Calculated properties

PBEsol on HSE06 geometries run on C [Fd-3m], Li on C's site, charge +1, spin 1, about C3v symmetry (remark: such values missed their lab check; may be spin-contaminated; not corrected for spin contamination) finished: zero-field splitting D (spin-spin part only) = 3130 MHz, size of the zero-field splitting E (spin-spin part only) = 0.00 MHz